Simulation summary

Compound & Case & Method & IP [eV] \\
\hline
MoTe$_4$Br & neutral Te-site vacancy (site 1 of 4) in a sheet, 36-atom simulation cell & DFT (PBEsol) & 4.97 \\
rock-salt PbSe & (110) surface plane, 13.1-Å-thick slab & HSE06@PBE & 5.04 \\